Computed values

## Cs$_2$RbCl$_3$ (space group Immm, #71)
r2SCAN+rVV10 results
formation energy: -2.29 eV/atom

## RaB$_2$O$_3$F$_2$ (space group P31m, #157)
HSE06 results
formation energy: -3.03 eV/atom

## UNbO$_4$(OH)$_2$ (space group P2$_1$/c, #14)
r2SCAN+rVV10 results
formation energy: -2.52 eV/atom

## ThMnPdGe$_2$ (space group I$\bar{4}$m2, #119)
r2SCAN results
formation energy: -0.72 eV/atom

## Cs$_4$FeS$_5$ (space group P$\bar{1}$, #2)
r2SCAN+rVV10 results
formation energy: -1.09 eV/atom

## Ca$_2$SbF$_4$ (space group R$\bar{3}$m, #166)
r2SCAN results
formation energy: -3.60 eV/atom

## Y6NiCd2 (space group Immm)
r2SCAN results
formation energy: -0.24 eV/atom

## CaNiF$_6$ (space group P$\bar{3}$1c, #163)
r2SCAN results
formation energy: -2.68 eV/atom

## La$_2$AlRhO$_6$ (space group P2$_1$/c, #14)
r2SCAN+rVV10 results
formation energy: -3.06 eV/atom

## K$_3$Mo$_2$Cl$_9$ (space group R3, #146)
r2SCAN+U results
formation energy: -1.71 eV/atom

## K$_2$FeF$_6$ (space group C2/m, #12)
r2SCAN results
formation energy: -2.71 eV/atom

## HfOsSi (space group Ama2, #40)
r2SCAN results
formation energy: -0.89 eV/atom